DFT results

In2AlGaO6 (indium aluminum gallium oxide) (R3, #146) (biaxial ε_∥ = +2%, (0001) plane) was studied in PET-OMat-S (machine-learned potential), where its strain energy equals 10.38 meV per atom and its average of the two in-plane principal stresses (tension taken as positive) equals 7.368 GPa.

Within DFT (PBE), In2GaAlAs4 (indium gallium aluminum arsenide) (Pmm2, #25) (strained +2.4% in shear between [100] and [001]) is found to have a strain energy of 1.880 meV per atom and a shear stress τ of 0.951 GPa.

Within PET-OMat-S (machine-learned potential), In4Se3S (Pm-3m) (-1.5% uniaxial strain along [111]) is found to have a strain energy of 0.866 meV per atom and a uniaxial stress (tension positive) of -0.698 GPa.

Within PET-OMAD-S (machine-learned potential), Zn4SiGe3N8 (P1) (-2.4% uniaxial strain along [010]) is found to have a strain energy of 3.742 meV per atom and a uniaxial stress (tension positive) of -4.262 GPa.

ordered Mg0.4Zn0.6O (R3m, #160) (-1% [0001] uniaxial strain) was studied in rigid-ion Morse (force field), where its strain energy equals 0.607 meV per atom and its uniaxial stress (tension positive) equals -1.605 GPa.

CuAlCl4 (copper aluminum chloride) (P2/m, #10) (+1.2% [100] uniaxial strain) was studied in DFT-LDA (remark: doubtful: it includes the strain energy of another functional's geometry), where its strain energy equals 0.915 meV per atom.

YSc2In3N6 (yttrium scandium indium nitride) (P3m1, #156) ((0001) in-plane biaxial strain of +2%, no out-of-plane cell relaxation) was studied in PET-MAD-S 1.6 (machine-learned potential), where its strain energy equals 13.66 meV per atom and its average of the two in-plane principal stresses (tension taken as positive) equals 8.366 GPa.

Within DFT-LDA, Nb3MoS7Se (P3m1, #156) (biaxial ε_∥ = +1%, (0001) plane) is found to have a strain energy of 2.828 meV per atom and an average of the two in-plane principal stresses (tension taken as positive) of 2.417 GPa.

Within DFT (PBEsol), Zr4O7Te (Pmm2, #25) (-2.4% [010] uniaxial strain) is found to have a strain energy of 4.664 meV per atom and a uniaxial stress (tension positive) of -4.340 GPa.

hexagonal CdTe (P63mc, #186) (biaxial ε_∥ = -0.8%, (0001) plane) was studied in Stillinger-Weber (force field), where its strain energy equals 0.763 meV per atom and its average of the two in-plane principal stresses (tension taken as positive) equals -0.459 GPa.

Within rSCAN, MgSiN2 (R3m) (-3% biaxial strain in the (0001) plane) is found to have a strain energy of 27.74 meV per atom and an average of the two in-plane principal stresses (tension taken as positive) of -14.47 GPa.

ordered Sc0.5In0.5N (R-3m, #166) ((0001) in-plane biaxial strain of +2%, no out-of-plane cell relaxation) was studied in DFT (PBEsol), where its strain energy equals 13.91 meV per atom and its average of the two in-plane principal stresses (tension taken as positive) equals 8.999 GPa.